First-principles data

Crystal; System; Method; Remark; BE(I 3d5/2) relative to the Fermi edge with single-line experimental calibration [eV]
distorted cubic TaN(100) without adsorbates; "I atom (in I2Si; bonded to Si, and to Ta of the surface; one of 2 alike) of reacted SiI4 (split into I2Si (on Ta) and 2 × I (on Ta)), areal coverage of 0.65 per square nanometer"; RPBE ΔSCF on r2SCAN+rVV10 geometries; "its lab check passed, but had no case like this; the thin slab distorts; the surface is metastable, as it has a lower form; the slab is probably too thin, so it may be 0.4 eV off; other products may be lower"; 619.75